Calculated properties

formula  case  theory  remark  vertical IE [eV]  ionization energy (adiabatic) [eV]  VEA [eV]  AEA [eV]  anion vertical detachment energy [eV]
gaseous BaCl2  name: barium dichloride  CCSD(T)//ωB97X-D3(BJ)  not checked against measurements  10.06  8.99  0.87  0.98  1.01